Calculated properties

* cubic iridium beryllium silicide Ir2BeSi (Fm-3m), (331)-oriented surface: PBE specific surface energy 1.78 J/m²
* ThIrSi3 (I4mm), interstitial H: r2SCAN binding energy of a single interstitial H atom -0.61 eV, volume change on inserting one H atom 3.8 Å3, difference in total cell magnetic moment (with minus without one interstitial H atom) 0.00 μ_B
* NdRh4B4 (P42/nmc): r2SCAN (remark: 4f moments left out) net magnetic moment μ 0.00 μB per atom
* monoclinic strontium palladium arsenide Sr3Pd2As2 (C2/m): r2SCAN mean atomic volume 30.6 Å³/atom
* cubic K(PF6)Kr2 (Fm-3m): r2SCAN net magnetic moment μ 0.00 μB per atom
* tetragonal Er-Mg-Ni compound Er2MgNi2 (P4/mbm): r2SCAN mass density 8.19 g/cm^3, E_hull (compound itself excluded from the hull) 13 meV per atom, electronic density of states at the Fermi level N(E_F) 0.71 per eV per atom
* hexagonal thorium tin chloride ThSnCl6 (P-6): HSE06 computed smallest direct gap 4.33 eV
* NaAlTe2 (I4/mcm): HSE06 computed bandgap 2.02 eV